{"compound": "OH-terminated α-cristobalite SiO2(101) bearing 4.9 single Si–OH groups per square nanometer", "system": "Cl atom (in BCl2; bonded to B; one of 2 alike) of the adsorbed product of the step O-H* + BCl3 → O-BCl2* + HCl, at a coverage of 0.61/nm²", "method": "r²SCAN ΔSCF on r²SCAN+rVV10 geometries", "remark": "not checked against measurements; the product may have lower forms", "Cl 2p3/2 core-level shift with respect to B-bound Cl in gaseous BCl3 [eV]": -0.95, "initial-state contribution to the chlorine 2p3/2 chemical shift from chlorine bonded to boron in BCl3 vapour [eV]": -0.28, "final-state contribution to the Cl 2p3/2 core-level shift relative to Cl bonded to B in gas-phase BCl3 [eV]": -0.67}
{"compound": "hydroxylated monoclinic HfO2(-111), with 2.3 terminal OH and 2.3 bridging OH per nm²", "system": "Cl atom (bonded to B; accepting an H bond from O) of intact adsorbed BCl3, coverage 0.76 per nm²", "method": "HSE06 ΔSCF on r²SCAN+rVV10 geometries", "remark": "not checked against measurements; a bond of the surface opens", "Cl 2p3/2 core-level shift with respect to B-bound Cl in gaseous BCl3 [eV]": -2.57}
{"compound": "clean α-Al2O3(0001) surface", "system": "Cl atom (in Cl3Si; bonded to Si; one of 2 alike) of reacted SiCl4 (split into Cl3Si (on Al and O) and Cl (on Al)), at a coverage of 0.73/nm²", "method": "r²SCAN ΔSCF on r²SCAN+rVV10 geometries", "remark": "not checked against measurements; other products may be lower", "Cl 2p3/2 core-level shift with respect to Si-bound Cl in gaseous SiCl4 [eV]": -1.60, "initial-state contribution to the chlorine 2p3/2 chemical shift from chlorine bonded to silicon in SiCl4 vapour [eV]": -0.71, "final-state contribution to the Cl 2p3/2 core-level shift relative to Cl bonded to Si in gas-phase SiCl4 [eV]": -0.89}